First-principles data

* a-InGaZnO4 obtained at a quenching rate of 3 K ps⁻¹, O atom (bonded to 1 In, 1 Ga and 1 Zn; 2.87 Å from the defect) at an O vacancy holding one H (charge +1; as H on metal; the missing O was bonded to 1 In, 1 Ga and 2 Zn; nearest metals Zn at 1.8 Å, In at 2.2 Å, Zn at 2.3 Å, Zn at 3.0 Å and Ga at 3.1 Å): DFT (r2SCAN) (remark: such values missed their lab check; a learned potential made the glass) quadrupole coupling C_Q of ¹⁷O 4.88 MHz, field-gradient asymmetry η 0.88